Simulation summary

crystal	space group	theory	result
orthorhombic Mg<sub>2</sub>Pd<sub>5</sub>Si	Pbam	r2SCAN	unscreened Drude plasma energy 3.53 eV; −ε<sub>1</sub>/ε<sub>2</sub> at 633 nm 0.58; solar absorptance α<sub>s</sub> (opaque) 36 %; luminous transmittance T<sub>lum</sub> for a 10 nm thin film 25 %; bandwidth of hyperbolic dispersion 0.00 eV; average interband ε₂ between 800 and 2500 nm 45
LiPd2AgH2	Cmmm	r2SCAN	unscreened Drude plasma energy 5.79 eV; minimum unscreened plasma energy over polarizations 5.38 eV; energy of the lowest-lying plasmon 1.56 eV; width of the transparency window above the plasmon 0.00 eV; solar absorptance α<sub>s</sub> (opaque) 43 %; luminous transmittance T<sub>lum</sub> for a 10 nm thin film 34 %